| compound | space group | case | functional | remark | result |
|---|---|---|---|---|---|
| AlScN<sub>2</sub> | P4/mmm, no. 123 | neutral Al monovacancy, periodic cell with 32 atoms | DFT (PBE) | doubtful | total magnetization of the cell 0.003 Bohr magnetons; maximum site-projected spin moment 0.001 Bohr magnetons |
| Ti<sub>2</sub>SrBaO<sub>6</sub> | Amm2, no. 38 | substitutional N impurity at the O site (site 3 of 3), 8.33% N doping | DFT (PBE) | - | total magnetization of the cell 1 Bohr magnetons; maximum site-projected spin moment 0.233 Bohr magnetons |
| MoWSTe<sub>3</sub> | P3m1, no. 156 | substitutional In impurity at the Mo site, substitution level 1/4 | DFT (PBEsol) | doubtful: the moment doesn't fit the electron count, so bands are partly filled on this k-mesh | total magnetization of the cell 0.780 Bohr magnetons; maximum site-projected spin moment 0.093 Bohr magnetons |
| InGaSe2 | P3m1 | Fe substituting for Ga (site 1 of 2), 1 in 8 | TASK | - | total magnetization of the cell 5 Bohr magnetons; maximum site-projected spin moment 3.726 Bohr magnetons |
| Zn<sub>2</sub>SSe | R3m, no. 160 | substitutional In impurity at the Zn site (next to 3 S and 1 Se), substitution level 1/14 | DFT (PBEsol) | - | total magnetization of the cell 0.924 Bohr magnetons; maximum site-projected spin moment 0.228 Bohr magnetons |
| MoWS<sub>3</sub>Se | Cm, no. 8 | substitutional Sb impurity at the S site (site 5 of 6), 16.7% Sb doping | r2SCAN+rVV10 | doubtful | total magnetization of the cell 0.150 Bohr magnetons; maximum site-projected spin moment 0.059 Bohr magnetons |
| Sc2AlN3 | P21/m | Zn substituting for Al, 1 in 4 | DFT (PBE) | doubtful | total magnetization of the cell 0.000 Bohr magnetons; maximum site-projected spin moment 0.000 Bohr magnetons |
| MoWSe<sub>3</sub>Te | P3m1, no. 156 | substitutional P impurity at the Te site (next to 3 W), 16.7% P doping | PBE+D3(BJ) | doubtful | total magnetization of the cell 0.104 Bohr magnetons; maximum site-projected spin moment 0.017 Bohr magnetons |
| BN | - | substitutional Ge impurity at the N site in a sheet, substitution level 1/16 | optB86b-vdW | - | total magnetization of the cell 1 Bohr magnetons; maximum site-projected spin moment 0.340 Bohr magnetons |
| SnZrS<sub>2</sub>Se<sub>2</sub> | P3m1, no. 156 | substitutional Sb impurity at the Sn site, substitution level 1/4 | DFT (LDA) | doubtful | total magnetization of the cell 0.408 Bohr magnetons; maximum site-projected spin moment 0.056 Bohr magnetons |
| LaYAl2O6 | R32 | neutral Al vacancy, 40-atom cell | DFT (PBEsol) | - | total magnetization of the cell 2.999 Bohr magnetons; maximum site-projected spin moment 0.378 Bohr magnetons |
| MgPbO2 | P4/nmm | neutral Pb vacancy, 32-atom cell | revPBE | doubtful: the moment doesn't fit the electron count, so bands are partly filled on this k-mesh | total magnetization of the cell 1.03 Bohr magnetons; maximum site-projected spin moment 0.091 Bohr magnetons |
| tetragonal gamma-AlLiO<sub>2</sub> | - | neutral Al monovacancy, periodic cell with 32 atoms | PBEsol+D3(BJ) | - | total magnetization of the cell 3 Bohr magnetons; maximum site-projected spin moment 0.370 Bohr magnetons |
| SbSBr | Pnma, no. 62 | neutral S antisite on the Br site, periodic cell with 24 atoms | DFT (LDA) | doubtful: the moment doesn't fit the electron count, so bands are partly filled on this k-mesh | total magnetization of the cell 0.899 Bohr magnetons; maximum site-projected spin moment 0.319 Bohr magnetons |
| GeSi<sub>5</sub>N<sub>8</sub> | I-4, no. 82 | neutral N monovacancy (next to 3 Si), periodic cell with 28 atoms | PBE+D3 | - | total magnetization of the cell 1 Bohr magnetons; maximum site-projected spin moment 0.460 Bohr magnetons |
| InAs | - | substitutional Fe impurity at the In site, substitution level 1/16 | DFT (PBEsol) | doubtful: the moment doesn't fit the electron count, so bands are partly filled on this k-mesh | total magnetization of the cell 3.963 Bohr magnetons; maximum site-projected spin moment 2.880 Bohr magnetons |
| Suzuki-type MgLi<sub>6</sub>Cl<sub>8</sub> | - | neutral Cl monovacancy (6-fold site), periodic cell with 30 atoms | PW91 | - | total magnetization of the cell 1 Bohr magnetons; maximum site-projected spin moment 0.125 Bohr magnetons |
| Ge<sub>3</sub>Si<sub>3</sub>N<sub>8</sub> | P-6, no. 174 | substitutional Al impurity at the Si site, substitution level 1/6 | DFT (LDA) | doubtful: the moment doesn't fit the electron count, so bands are partly filled on this k-mesh | total magnetization of the cell 0.777 Bohr magnetons; maximum site-projected spin moment 0.175 Bohr magnetons |
| Al<sub>5</sub>P<sub>2</sub>As<sub>3</sub> | R3m, no. 160 | substitutional Zn impurity at the Al site (site 2 of 5), substitution level 1/20 | DFT (r2SCAN) | doubtful: the moment doesn't fit the electron count, so bands are partly filled on this k-mesh | total magnetization of the cell 0.549 Bohr magnetons; maximum site-projected spin moment 0.064 Bohr magnetons |
| GaIn<sub>3</sub>S<sub>4</sub> | P3m1, no. 156 | substitutional Hg impurity at the In site (site 1 of 3), substitution level 1/12 | PBE+D3(BJ) | doubtful: the moment doesn't fit the electron count, so bands are partly filled on this k-mesh | total magnetization of the cell 0.555 Bohr magnetons; maximum site-projected spin moment 0.034 Bohr magnetons |
| monoclinic HfO2 | P21/c | neutral Hf vacancy, 24-atom cell | DFT (PBE) | - | total magnetization of the cell 4 Bohr magnetons; maximum site-projected spin moment 0.753 Bohr magnetons |
| Mg<sub>2</sub>GeSiN<sub>4</sub> | I-4, no. 82 | neutral Si monovacancy, periodic cell with 40 atoms | DFT (r2SCAN) | - | total magnetization of the cell 4.001 Bohr magnetons |
| M'-TaYO<sub>4</sub> | P2/c, no. 13 | neutral Ta self-interstitial, periodic cell with 24 atoms | DFT (PBEsol) | - | total magnetization of the cell 0.999 Bohr magnetons; maximum site-projected spin moment 0.341 Bohr magnetons |
| scandium bismuth aluminum oxide ScBi2AlO6 | No. 146 | neutral Bi vacancy (VBi) (site 2 of 2), 30 atoms/cell | DFT (PBEsol) | - | total magnetization of the cell 1 Bohr magnetons; maximum site-projected spin moment 0.144 Bohr magnetons |
| HgCdBr<sub>4</sub> | P-4m2, no. 115 | substitutional Ag impurity at the Cd site, +2% biaxial strain in the (001) plane, 1/4 doping | DFT (PBE) | doubtful: the moment doesn't fit the electron count, so bands are partly filled on this k-mesh | total magnetization of the cell 0.879 Bohr magnetons; maximum site-projected spin moment 0.156 Bohr magnetons |
| Bi<sub>2</sub>O<sub>2</sub>Se | I4/mmm, no. 139 | neutral Bi monovacancy, periodic cell with 25 atoms | DFT (PBEsol) | doubtful: the moment doesn't fit the electron count, so bands are partly filled on this k-mesh | total magnetization of the cell 1.439 Bohr magnetons; maximum site-projected spin moment 0.117 Bohr magnetons |
| beta-Si<sub>3</sub>N<sub>4</sub> | - | neutral N monovacancy (site 1 of 2), periodic cell with 28 atoms | DFT (r2SCAN) | - | total magnetization of the cell 1 Bohr magnetons; maximum site-projected spin moment 0.110 Bohr magnetons |
| ZnMgO<sub>2</sub> | Cm, no. 8 | substitutional N impurity at the O site (site 1 of 8), substitution level 1/16 | DFT (r2SCAN) | - | total magnetization of the cell 1 Bohr magnetons; maximum site-projected spin moment 0.587 Bohr magnetons |
| AlTaO4 | C2/m | Cl substituting for O (site 1 of 4), 1 in 24 | DFT (LDA) | - | total magnetization of the cell 1 Bohr magnetons; maximum site-projected spin moment 0.351 Bohr magnetons |
| InScSi<sub>2</sub>O<sub>7</sub> | C2, no. 5 | neutral Sc self-interstitial, periodic cell with 33 atoms | DFT (PBE) | - | total magnetization of the cell 1 Bohr magnetons; maximum site-projected spin moment 0.254 Bohr magnetons |
| Mg7S6Se | Imm2 | Sb substituting for S (site 2 of 3), 8.33% Sb | r2SCAN+rVV10 | - | total magnetization of the cell 1 Bohr magnetons; maximum site-projected spin moment 0.292 Bohr magnetons |
| AlGaAsSb | R3m, no. 160 | neutral Ga antisite on the Sb site, periodic cell with 28 atoms | DFT (PBE) | doubtful | total magnetization of the cell 0.118 Bohr magnetons; maximum site-projected spin moment 0.016 Bohr magnetons |